Simulation summary

According to PET-MAD-S 1.6 (machine-learned potential), Ga4Al2Sb5As (C222) (remark: doubtful: the cell and its end members may not have kept one structure) has an energy of mixing ΔE_mix (reference states: Ga2AlSb3 and Ga2AlAs3, both in space group F222) of 16.37 meV atom⁻¹.